DFT results

* the aqueous cleavage of the Si-N bond of SiF3-NHBH2 (a cluster model of SiBN) by acid hydrolysis with H3O⁺, 3 further explicit waters, etchant at 1 mol/L, associative path: ωB97M-V/SMD//B3LYP-D4 (remark: this method missed its lab check; probably too high, as the hydronium must stay beside the bond) relative free energy ΔG of the adduct INT3 at 25 °C with the separated reactants as reference 41.7 kJ mol⁻¹, ΔG(TS4) vs. separated reactants (Si-N breaks, H transfer, 25 °C) 77.4 kJ mol⁻¹, relative Gibbs energy of the post-reaction complex (25 °C, separated reactants as zero) 4.0 kJ mol⁻¹
* Si nitride Si-N scission by NH3 (Si(NHSiH3)3-NH2 cluster, aqueous phase), 3 extra explicit H2O, [etchant] = 1 M, associative pathway: ωB97M-V/C-PCM//B3LYP-D4 (remark: this method missed its lab check) relative free energy ΔG of the adduct INT3 at 25 °C with the separated reactants as reference 72.7 kJ mol⁻¹, free energy of the Si–N bond-breaking transition state TS4 relative to the isolated reactants at 25 °C 73.6 kJ mol⁻¹, relative Gibbs energy of the post-reaction complex (25 °C, separated reactants as zero) 10.4 kJ mol⁻¹
* Si nitride Si-N scission by H3PO4 (SiF3-NHSiH3 cluster, aqueous phase), associative path, 1 extra explicit water, 1 M etchant: PBE0-D3(BJ)/SMD//B3LYP-D4 (remark: this method missed its lab check) relative free energy ΔG of the adduct INT3 at 25 °C with the separated reactants as reference -22.4 kJ mol⁻¹, ΔG(TS4) relative to reactants at infinite separation, Si-N breaks, 2 H transfers, 25 °C 25.8 kJ mol⁻¹, relative Gibbs energy of the post-reaction complex (25 °C, separated reactants as zero) -46.5 kJ mol⁻¹